Calculated properties

- Cd2Mg2SeTe3 (C2), selenium vacancy defect: DD-RSH-CAM transition level above valence band (+2/0) 1.49 eV, transition level below conduction band (+2/0) 1.38 eV, transition level above valence band (0/-1) 2.75 eV, transition level below conduction band (0/-1) 0.12 eV, transition level above valence band (-1/-2) 2.85 eV, transition level below conduction band (-1/-2) 0.03 eV
- BBaO4Sb (Pnma), fluorine-for-oxygen substitution, Wyckoff site 4c, atomic coordinates 0.41, 0.25, 0.58: HSE06 transition level above valence band (+1/-1) 3.18 eV, transition level below conduction band (+1/-1) 1.66 eV
- Mg3S4Zn (P-43m), lithium-for-zinc substitution: DD-RSH-CAM (remark: further charges may be stable) transition level above valence band (+1/-1) 1.30 eV, transition level below conduction band (+1/-1) 3.80 eV
- O9Ta2Te2 (P21/c), titanium-for-tantalum substitution, Wyck. 4e, frac. coords [0.37, 0.0, 0.6]: HSE06 transition level above valence band (+2/+1) 1.02 eV, transition level below conduction band (+2/+1) 3.66 eV, transition level above valence band (+1/-1) 1.04 eV, transition level below conduction band (+1/-1) 3.64 eV, transition level above valence band (-1/-2) 4.47 eV, transition level below conduction band (-1/-2) 0.20 eV
- monoclinic ZrO2 (P21/c), Ge on Zr's site next to Mg on Zr's site: HSE06 (remark: the host may rearrange around Ge_Zr–Mg_Zr(0)) transition level above valence band (0/-2) 1.60 eV, transition level below conduction band (0/-2) 3.61 eV
- Na3AgO2 (Ibam), N on O's site: HSE06 transition level above valence band (0/-1) 1.70 eV, transition level below conduction band (0/-1) 0.58 eV
- As4Ga2SiZn (I-42m), magnesium-for-gallium substitution: HSE06 transition level above valence band (0/-1) 0.02 eV, transition level below conduction band (0/-1) 1.66 eV
- BO9Tb3W (P63), beryllium-for-boron substitution: HSE06 (remark: 4f levels left out) transition level above valence band (+1/0) 0.86 eV, transition level below conduction band (+1/0) 4.00 eV, transition level above valence band (0/-1) 0.86 eV, transition level below conduction band (0/-1) 4.00 eV
- kesterite-type Cu2S4SnZn, fluorine-for-sulfur substitution: HSE06 transition level above valence band (+1/-1) 0.86 eV, transition level below conduction band (+1/-1) 0.44 eV
- SrZr(PO4)2 (P-1), Sr vacancy: r²SCAN with HSE06 band edges transition level above valence band (-1/-2) 2.19 eV, transition level below conduction band (-1/-2) 3.91 eV
- Ba3Lu4O9 (R3), hydrogen interstitial: HSE06 transition level above valence band (+1/-1) 3.08 eV, transition level below conduction band (+1/-1) 2.02 eV
- Bi3O7Sb (P-1), fluorine-for-oxygen substitution, Wyckoff site 2i, x = 0.47, y = 0.38, z = 0.18: r²SCAN with HSE06 band edges transition level above valence band (+1/-1) 2.92 eV, transition level below conduction band (+1/-1) 0.61 eV
- scheelite-type KO4Tc, vanadium-for-technetium substitution: HSE06 transition level above valence band (+1/0) 2.35 eV, transition level below conduction band (+1/0) 2.42 eV, transition level above valence band (0/-1) 3.77 eV, transition level below conduction band (0/-1) 1.00 eV, transition level above valence band (-1/-2) 4.31 eV, transition level below conduction band (-1/-2) 0.46 eV
- AsCdPSi (Cc), phosphorus vacancy defect: HSE06 (remark: further charges may be stable) transition level above valence band (+3/+1) 0.20 eV, transition level below conduction band (+3/+1) 1.62 eV, transition level above valence band (+1/0) 0.60 eV, transition level below conduction band (+1/0) 1.22 eV, transition level above valence band (0/-1) 0.61 eV, transition level below conduction band (0/-1) 1.21 eV
- anti-bixbyite Mg3P2, phosphorus self-interstitial: r²SCAN with HSE06 band edges (remark: further charges may be stable) transition level above valence band (+3/0) 0.73 eV, transition level below conduction band (+3/0) 1.51 eV, transition level above valence band (0/-1) 1.54 eV, transition level below conduction band (0/-1) 0.70 eV
- AlCuGeS4 (I-4), hydrogen interstitial: r²SCAN with HSE06 band edges transition level above valence band (+1/-1) 1.91 eV, transition level below conduction band (+1/-1) 1.06 eV
- polar orthorhombic HfO2 (Pca21), vacancy-fluorine pair (Vac_O–F_O): PBE0 transition level above valence band (+3/+2) 4.00 eV, transition level above valence band (+2/+1) 4.12 eV, transition level above valence band (+1/0) 5.48 eV, transition level above valence band (0/-1) 5.69 eV, transition level above valence band (-1/-3) 5.72 eV
- Ga5Lu3O12 garnet, gallium self-interstitial: r²SCAN with HSE06 band edges transition level above valence band (+1/0) 5.18 eV, transition level below conduction band (+1/0) 0.02 eV
- F6GaK2Li (Fm-3m), lithium vacancy defect: r²SCAN with HSE06 band edges (remark: further charges may be stable) transition level above valence band (0/-1) 2.44 eV, transition level below conduction band (0/-1) 6.59 eV
- LaSe2 (P21/c), hydrogen interstitial: HSE06 transition level above valence band (+1/0) 0.68 eV, transition level below conduction band (+1/0) 0.00 eV
- Sc2Se3 (Fddd), selenium vacancy defect, Wyck. 16e, frac. coords [0.37, 0.12, 0.12]: DD-RSH-CAM (remark: further charges may be stable) transition level above valence band (+2/+1) 1.65 eV, transition level below conduction band (+2/+1) 0.06 eV, transition level above valence band (+1/0) 1.70 eV, transition level below conduction band (+1/0) 0.02 eV
- low quartz (O2Si), copper-carbon pair (Cu_i–C_O): PBE0 (remark: C_O–Cu_i(+3) may not be converged; the host may rearrange around C_O–Cu_i(+3)) transition level above valence band (+3/+2) 0.84 eV
- Rb2PbO3 (Pnma), Cr on Pb's site: r²SCAN with HSE06 band edges (remark: further charges may be stable) transition level above valence band (+1/0) 2.12 eV, transition level below conduction band (+1/0) 0.62 eV
- O16Sn7Ti (Immm), manganese-for-tin substitution, Wyckoff site 2c, atomic coordinates 0.5, 0.5, 0: HSE06 transition level above valence band (0/-1) 2.39 eV, transition level below conduction band (0/-1) 1.00 eV
- GaPS3Se (P1), sulfur vacancy defect, Wyckoff position 1a (0.36, 0.86, 0.26): r²SCAN with HSE06 band edges (remark: further charges may be stable) transition level above valence band (+2/0) 0.60 eV, transition level below conduction band (+2/0) 2.53 eV, transition level above valence band (0/-1) 2.19 eV, transition level below conduction band (0/-1) 0.95 eV, transition level above valence band (-1/-2) 2.50 eV, transition level below conduction band (-1/-2) 0.63 eV
- Ag10Si4O13 (P-1), interstitial H: r²SCAN with HSE06 band edges transition level above valence band (+1/0) 1.58 eV, transition level below conduction band (+1/0) 0.05 eV
- Ba(NO3)Cl (Pnma), Dy on Ba's site: r²SCAN with HSE06 band edges (remark: further charges may be stable; 4f levels left out) transition level above valence band (+1/-1) 3.60 eV, transition level below conduction band (+1/-1) 1.30 eV
- BaO9Si4 (P-6c2), aluminum-for-silicon substitution, 2c site (1/3, 2/3, 0): r²SCAN with HSE06 band edges (remark: further charges may be stable) transition level above valence band (0/-1) 1.49 eV, transition level below conduction band (0/-1) 4.70 eV
- fresnoite (Ba2O8Si2Ti), antisite titanium on the silicon sublattice: r²SCAN with HSE06 band edges (remark: further charges may be stable) transition level above valence band (+1/0) 0.99 eV, transition level below conduction band (+1/0) 4.86 eV, transition level above valence band (0/-1) 5.13 eV, transition level below conduction band (0/-1) 0.72 eV
- CaGa2Se4 (Fddd), F on Se's site, site 32h at 0.0 0.09 0.25: r²SCAN with HSE06 band edges transition level above valence band (+1/-1) 1.87 eV, transition level below conduction band (+1/-1) 1.16 eV
- Cu3Sb4Tb3 (I-43d), zirconium-for-terbium substitution: HSE06 (remark: further charges may be stable; 4f levels left out) transition level above valence band (+1/0) 0.58 eV, transition level below conduction band (+1/0) 0.00 eV
- CdSe4Zn3 (P-43m), lithium-for-cadmium substitution: r²SCAN with HSE06 band edges (remark: further charges may be stable) transition level above valence band (0/-1) 0.16 eV, transition level below conduction band (0/-1) 1.94 eV